Computed values

Within hybrid DFT (HSE06), the point defect Re_{Si} in elemental silicon-I (global-minimum configuration found for each charge state) is found to have a (+1/0) charge transition level above the VBM at -1.5% hydrostatic volume change of 0.013 eV and a (+1/0) charge transition level above the VBM at +1.5% hydrostatic volume change of 0.041 eV.

Within HSE06-D3(BJ)//r2SCAN+rVV10, the reaction N-H* + RuCpEt(CO)2 → N-RuEt(CO)2* + CpH (RuCpEt(CO)2 = dicarbonyl(cyclopentadienyl)(ethyl)ruthenium) at a full inhibitor layer of acetylacetone (enol) (bound by Hacac + NH2* → C5H7O2* + NH3; 3.4 per nm²), less one molecule per cell, on amorphous Si3N4 with 4.3 NH2 and 4.3 NH per nm² (1.16 nm² cell) (remark: not checked against measurements; its edge-sharing tetrahedra may be unusually reactive; one patch of a glass that a learned potential made; the slab has a lower form) is found to have a reaction energy from the separated reactants to the adsorbed products of 1.59 eV.